1. orthorhombic Al2NbW5 [Cmmm]: PBEsol (remark: without LO-TO splitting) maximum zone-center phonon frequency (no LO-TO splitting) 347 cm-1
2. tetragonal Sr2LaSnO [P4/mmm]: SevenNet-0 (machine-learned potential) (remark: without LO-TO splitting) maximum zone-center phonon frequency (no LO-TO splitting) 236 cm-1
3. hexagonal MgB2: PBEsol (remark: without LO-TO splitting) maximum zone-center phonon frequency (no LO-TO splitting) 692 cm-1
4. YNiGeSi [Cmcm]: PET-OMat-S (machine-learned potential) (remark: without LO-TO splitting) maximum zone-center phonon frequency (no LO-TO splitting) 353 cm-1
5. NaAgMnH6 [F-43m]: PBEsol (remark: without LO-TO splitting) maximum zone-center phonon frequency (no LO-TO splitting) 1714 cm-1
6. hexagonal Fe6AlGe2 [P-62m]: r2SCAN (remark: doubtful; without LO-TO splitting) maximum zone-center phonon frequency (no LO-TO splitting) 361 cm-1
7. Na2LiMnH6 [P-3m1]: MACE-MPA-0 (machine-learned potential) (remark: without LO-TO splitting) maximum zone-center phonon frequency (no LO-TO splitting) 1604 cm-1
8. tetragonal RhCd3Cu4 [I4/mmm]: r2SCAN (remark: without LO-TO splitting) maximum zone-center phonon frequency (no LO-TO splitting) 197 cm-1
9. orthorhombic CuCoSnSe4 [Imma]: PET-OMat-S (machine-learned potential) (remark: without LO-TO splitting) maximum zone-center phonon frequency (no LO-TO splitting) 260 cm-1
10. tetragonal MnNiGe4 [P4/mmm]: PET-OMat-S (machine-learned potential) (remark: without LO-TO splitting) maximum zone-center phonon frequency (no LO-TO splitting) 278 cm-1
11. tetragonal Gd3Co2Zn [P4/mmm]: PET-OMat-S (machine-learned potential) (remark: without LO-TO splitting) maximum zone-center phonon frequency (no LO-TO splitting) 140 cm-1
12. monoclinic Pb3HgSSe3 [Pm]: PBEsol (remark: without LO-TO splitting) maximum zone-center phonon frequency (no LO-TO splitting) 230 cm-1
13. tetragonal Ti2MnIr2PdSn2 [P-4m2]: PET-OMat-S (machine-learned potential) (remark: without LO-TO splitting) maximum zone-center phonon frequency (no LO-TO splitting) 256 cm-1
14. rhombohedral AlBN2 [R3m]: r2SCAN (remark: without LO-TO splitting) maximum zone-center phonon frequency (no LO-TO splitting) 1025 cm-1
15. Pb3Sn3S4Se2 [P3m1]: MACE-MPA-0 (machine-learned potential) (remark: without LO-TO splitting) maximum zone-center phonon frequency (no LO-TO splitting) 238 cm-1
16. monoclinic Cd3SnTe3S [Cm]: PET-OMAD-S (machine-learned potential) (remark: without LO-TO splitting) maximum zone-center phonon frequency (no LO-TO splitting) 290 cm-1